First-principles data

According to DFT (r2SCAN), LaIn(AsO4)2 in I-4 has a largest longitudinal e of 1.28 C/m², a largest longitudinal d of 22.2 pC/N, a largest shear d of 44.3 pC/N, a size of hydrostatic d of 0.0 pC/N, a largest longitudinal g of 113 mV m/N and a largest thickness coupling k2 of 5.3 %.
At the DFT (r2SCAN) level, Cs2LiVO4 in Cmc2_1 shows a largest longitudinal e of 0.11 C/m², a largest longitudinal d of 6.3 pC/N, a size of hydrostatic d of 1.7 pC/N, a largest longitudinal g of 87.6 mV m/N, a largest thickness coupling k2 of 0.4 % and a largest clamped film e31f of 0.13 C/m².
According to DFT (r2SCAN), Li2CaHfF8 in I-4 has a largest longitudinal e of 0.08 C/m², a largest longitudinal d of 1.4 pC/N, a largest shear d of 8.0 pC/N, a size of hydrostatic d of 0.0 pC/N, a largest longitudinal g of 21.4 mV m/N and a largest thickness coupling k2 of 0.1 %.
According to r2SCAN+rVV10 and r2SCAN, Ga3AsTe2Se in Cm has a largest longitudinal e of 0.26 C/m², a largest longitudinal d of 3.8 pC/N, a largest shear d of 6.0 pC/N, a size of hydrostatic d of 3.6 pC/N, a largest longitudinal g of 36.4 mV m/N and a largest thickness coupling k2 of 0.8 %.